Calculated properties

- C9H9BrO3 in P21: HSE06 computed electronic band gap 4.6 eV
- Ti3V2Ge3 in P63/mcm: r²SCAN fractional change in magnetic moment per fractional change in volume 3.31, inverse volume compressibility 144 GPa
- TaV5C4 in C2/m, no. 12: r²SCAN (remark: metallic, and in good metals electrons carry most of the heat) electronic thermal conductivity κe at 300 K estimated using the Wiedemann-Franz law 14 W/(m K), K/G 2.01, compressional wave velocity 7.39 km s⁻¹, speed of sound (transverse waves) 4.04 km s⁻¹, average sound velocity 4.50 km s⁻¹, TD 606 K, glass limit of κ_lat 1.8 W/(m K)
- Dy(OH)2Cl in P21/m, no. 11: r2SCAN+rVV10 shifted to the HSE06 gap refractive index at 589 nm nearly parallel to a* 1.80, RI at 589 nm (along b) 1.85, refractive index at 589 nm at 5° to the c axis 1.86